formula & space group & case & method & result \\
\hline
Ni$_{2}$Cu$_{2}$Al & I4/mmm & -1% biaxial strain in the (001) plane & DFT (r2SCAN) & lowest optical phonon at the zone centre (negative if imaginary) 162.4 cm⁻¹ \\
Ta$_{3}$WN$_{4}$ & P$\bar{6}$m2 & - & DFT (PBEsol) & energy of formation -1.08 eV/atom \\